Computed values

Nb2WMo4 (R3m), Ta substituting for Nb (site 1 of 2), 1 in 8 / r2SCAN+SOC / substitution energy -0.1 eV
Au2AgInSb (P3m1), (11-20)-oriented surface, slab thickness = 8.6 Å / DFT (LDA) / density of states within about 0.2 eV of the Fermi level 0.331 states/eV per atom
beta-cobalt, substitutional Pb impurity, 1/27 substitution / DFT-PBEsol / density of states within about 0.4 eV of the Fermi level 1.088 states/eV per atom / spin polarisation near the Fermi level -59.66 % / largest spin moment on one atom 1.704 μB
CaSn2S5 (P-1), (010) surface, 12.8 Å film / DFT-PBEsol / electron affinity 5.1 eV
Y4SbBi3 (P2/c) / SCAN+rVV10 / density of states within about 0.4 eV of the Fermi level 0.140 states/eV per atom
Ni5Ge3 (P63/mcm), Sb substituting for Ge, 1 in 12 / DFT (LDA) (remark: doubtful: it includes the strain energy of another functional's geometry) / substitution energy 1.2 eV
Mg5Ni (P4/mmm), (110)-oriented surface, slab thickness = 4.4 Å / r2SCAN+rVV10 / density of states within about 0.2 eV of the Fermi level 0.564 states/eV per atom
Mn2Cr3AlSe8 (R-3m) / DFT (r2SCAN) / mean electron effective mass 0.44 electron masses
HfMnO4 (P2/c), (010)-oriented surface, slab thickness = 15.4 Å / hybrid DFT (HSE06) (remark: not the ground state) / ionization potential 8.5 eV
LaSc2Ga4 (Immm) / WC (remark: doubtful: it includes the strain energy of another functional's geometry) / formation energy -0.6 eV per atom
Nb2Mn3Ge (P63/mmc), Ta substituting for Nb, 1 in 12 / DFT-PBEsol / substitution energy -0.1 eV
magnesium orthogermanate (Mg2GeO4) (Fd-3m), Cd on the Mg site, 1/16 substitution / r2SCAN+rVV10 / substitution energy 4.3 eV